Computed values

La(CN2)Br [P2_1/m] / r²SCAN shifted to the HSE06 gap / refractive index at 589 nm (along b): 2.02 / refractive index at 589 nm (nearly perpendicular to the ab plane): 2.05 / refractive index at 589 nm (at 9° from a): 2.50
PtCrTaO6 [P4_2nm] / r²SCAN+U shifted to the HSE06 gap / refractive index at 589 nm (across c): 2.46 / refractive index at 589 nm (along c): 2.63
K3La2YS6 [C2/m] / r²SCAN+rVV10 shifted to the HSE06 gap / refractive index at 589 nm (perpendicular to the ab plane): 2.14 / refractive index at 589 nm (along a): 2.28 / refractive index at 589 nm (along b): 2.28
Cs2Rb2P2O7 [C2/m] / r²SCAN shifted to the HSE06 gap / refractive index at 589 nm (nearly perpendicular to the ab plane): 1.61 / refractive index at 589 nm (along b): 1.61 / refractive index at 589 nm (at 8° from a): 1.62
Sr5In2As6 [Pbam] / r²SCAN+rVV10 shifted to the HSE06 gap / refractive index at 589 nm (along a): 3.53 / refractive index at 589 nm (along b): 3.57 / refractive index at 589 nm (along c): 3.70
HgFe2Cl8 [C2/m] / r²SCAN+U+rVV10 shifted to the HSE06 gap / refractive index at 589 nm (along b): 1.90 / refractive index at 589 nm (at 3° from c): 2.03 / refractive index at 589 nm (nearly perpendicular to the bc plane): 2.09
Na3AuH4 [Pmn21] / r²SCAN shifted to the HSE06 gap / refractive index at 589 nm (along a): 2.10 / refractive index at 589 nm (along b): 2.22 / refractive index at 589 nm (along c): 2.19
KBiMgBr6 [P312] / r²SCAN shifted to the HSE06 gap with spin–orbit coupling / refractive index at 589 nm (across c): 2.15 / refractive index at 589 nm (along c): 2.06
Ba2PdIrO6 [I4/m] / r²SCAN shifted to the HSE06 gap / refractive index at 589 nm (across c): 4.88 / refractive index at 589 nm (along c): 2.72
C8H18Cl4Si2 [P-1] / r²SCAN+rVV10 shifted to the HSE06 gap / refractive index at 589 nm (at 22° from c): 1.67 / refractive index at 589 nm (at 17° from b): 1.68 / refractive index at 589 nm (nearly perpendicular to the bc plane): 1.70
Tl2CoCl2F2 [C2/m] / r²SCAN+U+rVV10 shifted to the HSE06 gap / refractive index at 589 nm (nearly perpendicular to the ab plane): 1.97 / refractive index at 589 nm (at 6° from a): 2.00 / refractive index at 589 nm (along b): 2.02
LiMoO2(AsO4) [Pna2_1] / r²SCAN shifted to the HSE06 gap / refractive index at 589 nm (along a): 2.02 / refractive index at 589 nm (along b): 2.18 / refractive index at 589 nm (along c): 2.03
CsK2Ga9 [I-4m2] / r²SCAN shifted to the HSE06 gap / refractive index at 589 nm (across c): 4.30 / refractive index at 589 nm (along c): 6.50
CuNiSbSe3 [P212121] / r²SCAN shifted to the HSE06 gap / refractive index at 589 nm (along a): 4.01 / refractive index at 589 nm (along b): 4.52 / refractive index at 589 nm (along c): 4.84
La3SbN2 [Pmmn] / r²SCAN shifted to the HSE06 gap with spin–orbit coupling / refractive index at 589 nm (along a): 3.60 / refractive index at 589 nm (along b): 3.80 / refractive index at 589 nm (along c): 3.87
GaMoO3 [C2/c] / r²SCAN+U shifted to the HSE06 gap / refractive index at 589 nm (at 10° from a): 2.04 / refractive index at 589 nm (at 22° from c): 2.07 / refractive index at 589 nm (at 13° from b): 2.09
Ba3PaV2O9 [Cm] / r²SCAN+U shifted to the HSE06 gap / refractive index at 589 nm (along c): 2.97 / refractive index at 589 nm (along b): 3.47 / refractive index at 589 nm (along a): 4.05
C5H3ClCuN2O2 [Pc] / r²SCAN+rVV10 shifted to the HSE06 gap / refractive index at 589 nm (at 48° from a): 1.79 / refractive index at 589 nm (along b): 1.82 / refractive index at 589 nm (at 30° from c): 1.95
KPt2Te3 [R-3m] / r²SCAN+rVV10 shifted to the HSE06 gap / refractive index at 589 nm (across c): 4.75 / refractive index at 589 nm (along c): 3.09
C8H12Cd2O11 [P-1] / r²SCAN+rVV10 shifted to the HSE06 gap / refractive index at 589 nm (at 29° from c): 1.59 / refractive index at 589 nm (at 35° from b): 1.66 / refractive index at 589 nm (at 14° from a): 1.75
Cs2SrCu2Cl6 [C2/m] / r²SCAN+rVV10 shifted to the HSE06 gap / refractive index at 589 nm (along c): 1.71 / refractive index at 589 nm (along b): 1.73 / refractive index at 589 nm (perpendicular to the bc plane): 1.74
SrCaSn [P-62m] / r²SCAN shifted to the HSE06 gap / refractive index at 589 nm (across c): 3.34 / refractive index at 589 nm (along c): 3.97
NaCa2MoF8 [Cmmm] / r²SCAN+U shifted to the HSE06 gap / refractive index at 589 nm (along a): 1.47 / refractive index at 589 nm (along b): 1.48 / refractive index at 589 nm (along c): 1.50
Ba2Cu2PuS5 [C2/m] / r²SCAN shifted to the HSE06 gap / refractive index at 589 nm (along c): 2.59 / refractive index at 589 nm (perpendicular to the bc plane): 2.67 / refractive index at 589 nm (along b): 2.84